DFT results

Formula; Space group; Theory; Volume [Å³ per atom]
Mg6AgIn2; C2/m; r2SCAN; 21.4
Hf4SnSb7; Pm; r2SCAN; 23.8